{"compound": "IrGa/Ge(111) Schottky junction", "method": "r2SCAN", "interface energy [J m-2]": 0.54}